First-principles data

At the r2SCAN level, YSc3Ag2 in Pmc21 shows an optical absorption per unit volume of a small spherical particle in water between 400 and 700 nm of 22 μm²/μm³ and an optical absorption per unit volume of a small spherical particle in water between 700 and 1350 nm of 6.0 μm²/μm³.
According to r2SCAN, the Ti-Ta-Ir compound TiTa$_2$Ir$_9$ in P4/mmm has an optical absorption per unit volume of a small spherical particle in water between 400 and 700 nm of 5.7 μm²/μm³ and an optical absorption per unit volume of a small spherical particle in water between 700 and 1350 nm of 3.8 μm²/μm³.
At the r2SCAN level, the rhodium tantalum sulfide RhTa$_3$S$_6$ in P6$_3$22 shows an optical absorption per unit volume of a small spherical particle in water between 400 and 700 nm of 11 μm²/μm³ and an optical absorption per unit volume of a small spherical particle in water between 700 and 1350 nm of 7.2 μm²/μm³.
At the r2SCAN level, CaRhPdGa2 in I-4m2 shows an optical absorption per unit volume of a small spherical particle in water between 400 and 700 nm of 23 μm²/μm³ and an optical absorption per unit volume of a small spherical particle in water between 700 and 1350 nm of 5.9 μm²/μm³.
At the r2SCAN level, LaNi2Ga5 in Immm shows an optical absorption per unit volume of a small spherical particle in water between 400 and 700 nm of 14 μm²/μm³ and an optical absorption per unit volume of a small spherical particle in water between 700 and 1350 nm of 5.3 μm²/μm³.
According to r2SCAN, the magnesium iridium germanide MgIrGe in Pnma has an optical absorption per unit volume of a small spherical particle in water between 400 and 700 nm of 16 μm²/μm³ and an optical absorption per unit volume of a small spherical particle in water between 700 and 1350 nm of 6.2 μm²/μm³.
At the r2SCAN level, the Ti-Au-Ga compound Ti$_2$AuGa in P4/mmm shows an optical absorption per unit volume of a small spherical particle in water between 400 and 700 nm of 16 μm²/μm³ and an optical absorption per unit volume of a small spherical particle in water between 700 and 1350 nm of 5.9 μm²/μm³.
According to r2SCAN, LaPtSnSi in P21/m has an optical absorption per unit volume of a small spherical particle in water between 400 and 700 nm of 15 μm²/μm³ and an optical absorption per unit volume of a small spherical particle in water between 700 and 1350 nm of 6.9 μm²/μm³.
According to r2SCAN, YAu6Si2 in P4/mmm has an optical absorption per unit volume of a small spherical particle in water between 400 and 700 nm of 18 μm²/μm³ and an optical absorption per unit volume of a small spherical particle in water between 700 and 1350 nm of 5.0 μm²/μm³.
According to r2SCAN, the Y-Ir-Cu-Ga compound Y$_2$Ir$_3$CuGa$_4$ in P$\bar{4}$m2 has an optical absorption per unit volume of a small spherical particle in water between 400 and 700 nm of 19 μm²/μm³ and an optical absorption per unit volume of a small spherical particle in water between 700 and 1350 nm of 5.3 μm²/μm³.
At the r2SCAN level, the lanthanum copper arsenide LaCuAs$_2$ in P4/nmm shows an optical absorption per unit volume of a small spherical particle in water between 400 and 700 nm of 13 μm²/μm³ and an optical absorption per unit volume of a small spherical particle in water between 700 and 1350 nm of 8.4 μm²/μm³.
According to r2SCAN, the barium ruthenium zinc phosphide BaRuZnP in P4/nmm has an optical absorption per unit volume of a small spherical particle in water between 400 and 700 nm of 22 μm²/μm³ and an optical absorption per unit volume of a small spherical particle in water between 700 and 1350 nm of 7.0 μm²/μm³.
According to r²SCAN+rVV10, the calcium yttrium selenide Ca$_5$YSe$_6$ in C2/m has an optical absorption per unit volume of a small spherical particle in water between 400 and 700 nm of 0.87 μm²/μm³ and an optical absorption per unit volume of a small spherical particle in water between 700 and 1350 nm of 16 μm²/μm³.
At the r2SCAN level, the Sr-Sc-Au compound SrSc$_4$Au$_5$ in P4/mmm shows an optical absorption per unit volume of a small spherical particle in water between 400 and 700 nm of 27 μm²/μm³ and an optical absorption per unit volume of a small spherical particle in water between 700 and 1350 nm of 8.8 μm²/μm³.
At the r2SCAN level, the yttrium nickel iridium phosphide Y$_2$Ni$_3$IrP$_4$ in P$\bar{4}$m2 shows an optical absorption per unit volume of a small spherical particle in water between 400 and 700 nm of 14 μm²/μm³ and an optical absorption per unit volume of a small spherical particle in water between 700 and 1350 nm of 6.3 μm²/μm³.
At the r2SCAN level, PaH$_2$Te in Pmmn shows an optical absorption per unit volume of a small spherical particle in water between 400 and 700 nm of 5.2 μm²/μm³ and an optical absorption per unit volume of a small spherical particle in water between 700 and 1350 nm of 2.0 μm²/μm³.
According to r2SCAN, the Sr-Ag-In compound SrAg$_2$In in P6$_3$/mmc has an optical absorption per unit volume of a small spherical particle in water between 400 and 700 nm of 36 μm²/μm³ and an optical absorption per unit volume of a small spherical particle in water between 700 and 1350 nm of 5.7 μm²/μm³.
According to r2SCAN, Pd8Zn2Bi in C2/m has an optical absorption per unit volume of a small spherical particle in water between 400 and 700 nm of 19 μm²/μm³ and an optical absorption per unit volume of a small spherical particle in water between 700 and 1350 nm of 4.6 μm²/μm³.
At the r2SCAN level, BaGaAsF in P4/nmm shows an optical absorption per unit volume of a small spherical particle in water between 400 and 700 nm of 15 μm²/μm³ and an optical absorption per unit volume of a small spherical particle in water between 700 and 1350 nm of 11 μm²/μm³.
According to r2SCAN, NaZn5 in P6/mmm has an optical absorption per unit volume of a small spherical particle in water between 400 and 700 nm of 15 μm²/μm³ and an optical absorption per unit volume of a small spherical particle in water between 700 and 1350 nm of 2.2 μm²/μm³.
According to r2SCAN, the lutetium rhenium carbide Lu$_2$ReC$_2$ in Pnma has an optical absorption per unit volume of a small spherical particle in water between 400 and 700 nm of 14 μm²/μm³ and an optical absorption per unit volume of a small spherical particle in water between 700 and 1350 nm of 6.4 μm²/μm³.
According to r²SCAN+rVV10, the barium rhodium platinum nitride Ba$_2$RhPtN in P4/mmm has an optical absorption per unit volume of a small spherical particle in water between 400 and 700 nm of 18 μm²/μm³ and an optical absorption per unit volume of a small spherical particle in water between 700 and 1350 nm of 5.3 μm²/μm³.
According to r2SCAN, ordered Sc$_3$CSe$_{1.5}$S$_{0.5}$ in C2/m has an optical absorption per unit volume of a small spherical particle in water between 400 and 700 nm of 9.7 μm²/μm³ and an optical absorption per unit volume of a small spherical particle in water between 700 and 1350 nm of 11 μm²/μm³.
According to r2SCAN, the Sr-Pd-Zn compound SrPdZn$_2$ in R3m has an optical absorption per unit volume of a small spherical particle in water between 400 and 700 nm of 38 μm²/μm³ and an optical absorption per unit volume of a small spherical particle in water between 700 and 1350 nm of 5.0 μm²/μm³.
At the r2SCAN level, Mn$_2$ScBC in Cmcm shows an optical absorption per unit volume of a small spherical particle in water between 400 and 700 nm of 13 μm²/μm³ and an optical absorption per unit volume of a small spherical particle in water between 700 and 1350 nm of 4.7 μm²/μm³.
At the r2SCAN level, SnCuSbS$_4$ in Imma shows an optical absorption per unit volume of a small spherical particle in water between 400 and 700 nm of 5.9 μm²/μm³ and an optical absorption per unit volume of a small spherical particle in water between 700 and 1350 nm of 3.5 μm²/μm³.
According to r2SCAN, CuPd2Te4 in C2/m has an optical absorption per unit volume of a small spherical particle in water between 400 and 700 nm of 29 μm²/μm³ and an optical absorption per unit volume of a small spherical particle in water between 700 and 1350 nm of 3.0 μm²/μm³.
According to r²SCAN+rVV10, In$_3$SbTe$_2$ in Immm has an optical absorption per unit volume of a small spherical particle in water between 400 and 700 nm of 11 μm²/μm³ and an optical absorption per unit volume of a small spherical particle in water between 700 and 1350 nm of 9.0 μm²/μm³.
At the r2SCAN level, the silver fluoride AgF in P2$_1$/m shows an optical absorption per unit volume of a small spherical particle in water between 400 and 700 nm of 6.7 μm²/μm³ and an optical absorption per unit volume of a small spherical particle in water between 700 and 1350 nm of 0.70 μm²/μm³.
According to r2SCAN, the Mn-Rh-In compound MnRh$_5$In$_4$ in P4/mmm has an optical absorption per unit volume of a small spherical particle in water between 400 and 700 nm of 19 μm²/μm³ and an optical absorption per unit volume of a small spherical particle in water between 700 and 1350 nm of 5.7 μm²/μm³.
At the r2SCAN level, the scandium nickel germanide Sc$_3$Ni$_8$Ge in R3m shows an optical absorption per unit volume of a small spherical particle in water between 400 and 700 nm of 14 μm²/μm³ and an optical absorption per unit volume of a small spherical particle in water between 700 and 1350 nm of 3.9 μm²/μm³.
According to r2SCAN, the Ti-W-Mn compound Ti$_2$W$_2$Mn in I4/mmm has an optical absorption per unit volume of a small spherical particle in water between 400 and 700 nm of 12 μm²/μm³ and an optical absorption per unit volume of a small spherical particle in water between 700 and 1350 nm of 5.0 μm²/μm³.